[r2SCAN+rVV10] NiB(010) deposited on CaTe(100) (remark: this method failed a lab check: work of separation): W_sep = 0.893 J/m2
[r2SCAN+rVV10] Fm-3m LiI(100) on P42/mnm SnO2(100): W_sep = 0.453 J/m2, smallest cross-interface atomic separation = 1.87 Å, interface dipole = -0.582 eV